According to HSE06, the point defect Ni_Be in Ag2BeSiSe4 (space group I-4) has a transition level above valence band (0/-1) of 1.63 eV and a transition level below conduction band (0/-1) of 0.81 eV. According to r2SCAN with HSE06 band edges, the point defect Fe_Zn in ordered Cd0.5Zn0.5O (space group Pna2_1) (remark: further charges may be stable; Its formation energy is below zero at every Fermi level, so either the crystal takes up this defect in bulk, or a competing phase that would limit it isn't listed) has a unpaired electrons (charge +1) of 5. According to r2SCAN, BaPt2S3(100) surface (space group P4_12_12) (Pt-terminated, with S beneath, from the bulk band edges) has an ionization energy of 4.61 eV. According to r2SCAN, diffusion of interstitial Fe in hexagonal BN (space group P6_3/mmc) (1+ charge state, unpaired electrons: 3) has a migration barrier (within the (0 0 1) plane) of 0.45 eV. According to r2SCAN+rVV10 with HSE06 band edges, the point defect Zr_Pr in NaPrTe2 (space group Fd-3m) (in the growth that favours it most) (remark: further charges may be stable) has a formation energy with Fermi level in mid gap of -0.13 eV. At the HSE06 level, Ag2FeSnSe4(100) surface (space group Pmn2_1) (terminated by a half-occupied layer of Ag2Se2, with FeSnSe2 beneath, from the bulk band edges) shows an ionization energy of 5.97 eV. At the r2SCAN with HSE06 band edges level, the point defect N_O in La2Pd2O5 (space group P4_2/m) (site 8k at 0.2 0.59 0.24, in the growth that favours it most) shows a formation energy with Fermi level in mid gap of 3.02 eV. At the r2SCAN+rVV10 level, a random alloy of Cu2ZnSi0.25Ge0.75Te4 (space group I-42m) shows a formation energy of -0.20 eV per atom.